DFT results

[SevenNet-0 (machine-learned potential)] Zn4Sn4AsP5Sb2 (space group P1): formation energy from the elements = -0.16 eV atom⁻¹
[GGA-PBEsol] Cr2Sn3Si (space group C2) (remark: not the ground state): formation energy from the elements = 0.34 eV atom⁻¹
[PET-MAD-S 1.6 (machine-learned potential)] Ti6AuAs2 (space group P-62m): formation energy from the elements = -0.67 eV atom⁻¹
[PET-OMat-S (machine-learned potential)] Ru7Rh2Ni (space group P3m1): formation energy from the elements = 0.02 eV atom⁻¹
[mBEEF] LaLuO2Bi2S4 (space group Imma) (remark: doubtful: it includes the strain energy of another functional's geometry): formation energy from the elements = -1.83 eV atom⁻¹
[r2SCAN+D3(BJ)] HfSeH2 (space group R-3m), 2D sheet, 1 layer: formation energy from the elements = -0.83 eV atom⁻¹
[GGA-PBEsol] Fe2CoNi (space group Pmmm): formation energy from the elements = 0.01 eV atom⁻¹
[LDA] TaVO5 (space group Pnma) (remark: doubtful: it includes the strain energy of another functional's geometry): formation energy from the elements = -2.93 eV atom⁻¹
[MACE-MPA-0 (machine-learned potential)] CdHg2Te3 (space group Cc): formation energy from the elements = -0.29 eV atom⁻¹
[HSE] HfTiZnN (space group Cmcm): formation energy from the elements = -1.12 eV atom⁻¹
[HSE] Ni3Sb (space group Pm-3m) (remark: doubtful: it includes the strain energy of another functional's geometry): formation energy from the elements = -0.17 eV atom⁻¹; vs experiment: Ni3Sb (δ, Pmmn): formation enthalpy -0.195 eV/atom
[PET-OMAD-S (machine-learned potential)] Hf3ZrV4C6N2 (space group Pm): formation energy from the elements = -0.98 eV atom⁻¹
[PET-OMat-S (machine-learned potential)] NbNi2Zn3 (space group P4/mmm): formation energy from the elements = -0.17 eV atom⁻¹
[GGA-PBEsol] BaCa (space group P4/nmm): formation energy from the elements = 0.02 eV atom⁻¹
[r2SCAN+D3(BJ)] Na6H2Cl3F (space group Cm) (remark: doubtful: it includes the strain energy of another functional's geometry): formation energy from the elements = -1.63 eV atom⁻¹
[r²SCAN] Cd4TeS2Se (space group Cm): formation energy from the elements = -0.70 eV atom⁻¹
[LDA] Y3Sc2Sb3 (space group P6_3/mcm) (remark: doubtful: it includes the strain energy of another functional's geometry): formation energy from the elements = -1.04 eV atom⁻¹
[HSE] BaCa3Co2Na2N2 (space group Fmmm): formation energy from the elements = 0.05 eV atom⁻¹
[r²SCAN] Cs2AuAs (space group Cmcm): formation energy from the elements = -0.63 eV atom⁻¹
[SevenNet-0 (machine-learned potential)] IrCoAl2 (space group P4/mmm): formation energy from the elements = -0.81 eV atom⁻¹
[MS2] BaMg2FeH8 (space group P-3m1) (remark: doubtful: it includes the strain energy of another functional's geometry): formation energy from the elements = -0.48 eV atom⁻¹
[GGA-PBEsol] Mg3Pt7 (space group C2/m): formation energy from the elements = -0.60 eV atom⁻¹
[LDA] MgHg4SeTe4 (space group Imm2) (remark: doubtful: it includes the strain energy of another functional's geometry): formation energy from the elements = -0.28 eV atom⁻¹
[GGA-PBEsol] Sc4P3Se (space group Pm-3m): formation energy from the elements = -1.64 eV atom⁻¹